- dissociation of adsorbed CH3CH2OH into adsorbed CH3CH2O and H on Rh(111) at an EtCp precoverage of 1.9 nm⁻², lateral cell area: 1.57 nm²: harmonic transition-state theory on RPBE//rev-vdW-DF2 (remark: the reactant is unbound in this method, so this means little) lg(k_fwd/s⁻¹) at 200 °C 4.0, lg(k_fwd/s⁻¹) at 300 °C 5.4, lg(k_fwd/s⁻¹) at 400 °C 6.4